Calculated properties

formula, symmetry, functional, fraction of the bulk semilocal band gap retained at the surface [%]
O2 Se1 Y2, P-3m1, derived from a search for surface states (r2SCAN), 93